First-principles data

When the reaction RuCp2* → Ru(cyclo[CCHCHCHCH])(Cp)* + H* on Ru(0001) precovered with 10.1 O per nm² (1.59 nm² cell) is calculated with RPBE//rev-vdW-DF2 (remark: the barrier may be too low, as DFT didn't follow the whole path; any barrier to entering the layer is left out), the energy of the transition state relative to the gas-phase reactant is 1.10 eV.
We ran RPBE//rev-vdW-DF2 on NH3(ads) → NH2(ads) + H(ads) on Mo(110) at a NH precoverage of 7.1 nm⁻² (1.12 nm² cell) (remark: the layer has a lower arrangement that the search missed; counts from the reactant's rearranged layer; the search may have missed a lower arrangement of the layer; any barrier to entering the layer is left out) and found that its energy of the transition state relative to the gas-phase reactant is 0.57 eV.
When the reaction Rh(cod)(Cp)* → Rh(Cp)* + cod* on Rh(111) precovered with 5.7 NH per nm² (1.57 nm² cell, cod: 1,5-cyclooctadiene) is calculated with RPBE//rev-vdW-DF2 (remark: DFT didn't follow the whole path), the energy of the transition state relative to the gas-phase reactant is 3.12 eV.